Calculated properties

At the RPBE + transition-state theory with r²SCAN vibrations level, the W adatom on WSi<sub>2</sub>(101) (C11b, Si termination) (unreconstructed, termination with the lowest surface energy) (remark: the same calculation in r2SCAN missed its lab check on pure metals' adatoms; uses lower magnetic states in which it wasn't relaxed; this ideal face wouldn't be stable in equilibrium) shows a base-10 logarithm of the defect diffusion coefficient (cm²/s) parallel to [010] at 300 °C of -10.0.
According to RPBE + transition-state theory with r²SCAN vibrations, the MoSi<sub>2</sub>(110) surface Si vacancy (C11b, Mo/Si-terminated) (ideal bulk termination) (remark: the same calculation in r2SCAN missed its lab check on pure metals' adatoms; this ideal face wouldn't be stable in equilibrium) has a base-10 logarithm of the defect diffusion coefficient (cm²/s) parallel to [-110] at 300 °C of -7.4.